DFT results

When tetrakis(dimethylamido)hafnium adsorbed on a full inhibitor layer of acetic acid (bound by AcOH + OH* → C2H3O2* + H2O; 3.4 per nm²) on amorphous SiO2 with 4.1 OH/nm² (1.45 nm² supercell) is calculated with transition-state theory on r2SCAN+rVV10 (remark: not checked against measurements; one patch of a glass that a learned potential made; the slab has a lower form; with estimated vibrations), the Arrhenius activation energy of molecular desorption (250 °C) is 0.97 eV, the log10 of the prefactor of molecular desorption in s⁻¹ (250 °C) is 22.3, the log10 of the rate constant of molecular desorption in s⁻¹ (150 °C) is 10.7 and the log10 of the rate constant of molecular desorption in s⁻¹ (250 °C) is 13.0.